1. (100) TiNiGe2 surface in No. 31, 3.9 Å thick film: GGA-PBEsol mean distance to the nearest neighbour 2.433 Å, distance between the film's outermost nuclei 2.804 Å, shortest distance between two atoms 2.397 Å
2. (010) Li2Au3Sn surface in No. 12, 6.3 Å thick film: GGA-PBE mean distance to the nearest neighbour 2.747 Å, distance between the film's outermost nuclei 4.498 Å, shortest distance between two atoms 2.699 Å
3. (010) SiO2 surface in No. 33, 14.1 Å thick film: GGA-PBEsol mean distance to the nearest neighbour 1.601 Å, distance between the film's outermost nuclei 12.99 Å, shortest distance between two atoms 1.520 Å
4. (110) Pb4TeSSe2 surface in No. 99, 12.3 Å thick film: GGA-PBEsol mean distance to the nearest neighbour 2.843 Å, distance between the film's outermost nuclei 9.954 Å, shortest distance between two atoms 2.694 Å
5. CaGe2 in P63mc, (11-20) surface, 4.0 Å film: GGA-PBEsol mean distance to the nearest neighbour 2.580 Å, distance between the film's outermost nuclei 2.287 Å, shortest distance between two atoms 2.421 Å
6. (11-20) VN surface in No. 194, 6.9 Å thick film: GGA-PBE mean distance to the nearest neighbour 1.959 Å, distance between the film's outermost nuclei 5.409 Å, shortest distance between two atoms 1.891 Å
7. WMoGeSi3 in Amm2, (010) surface, 9.1 Å film: GGA-PBEsol mean distance to the nearest neighbour 2.535 Å, distance between the film's outermost nuclei 7.250 Å, shortest distance between two atoms 2.495 Å
8. (101) BaMn2P2 surface in No. 139, 10.8 Å thick film: GGA-PBEsol mean distance to the nearest neighbour 2.421 Å, distance between the film's outermost nuclei 9.638 Å, shortest distance between two atoms 2.216 Å